α-cristobalite SiO2(101) with 4.9 single silanols per nm², band of the rock of CH3 bonded to C (mixed with the twist of CH2 bonded to C and Zn; the higher in wavenumber of 2 such; one mode per cell) at the reacting site after the step O-SiMe3* + ZnEt2 → O-ZnEt* + SiMe3Et (earlier: SiMe3(NMe2) binds at O-H and loses NMe2 as HNMe2), 1.6 nm² cell
functional: rev-vdW-DF2
remark: such values missed their lab check in r2SCAN+rVV10; the product may have lower forms
band position (harmonic approximation): 1210 cm⁻¹